Simulation summary

| compound | system | functional | remark | d_min(Ar–host) [Å] | first-shell coordination number of Ar |
|---|---|---|---|---|---|
| excess argon atom in a-Ti35Si22N43 | mean over cells, at the most stable site | r²SCAN | a most stable site has a host atom moved to another place, and a lower one may have been missed; a learned potential made the glass | 2.71 | 10 |